Mn5CdSe in P4/mmm, -1.6% biaxial strain in the (001) plane | PET-OMat-S (machine-learned potential) | strain energy: 1.823 meV/atom | mean in-plane stress σ_∥ (positive = tensile): -1.133 GPa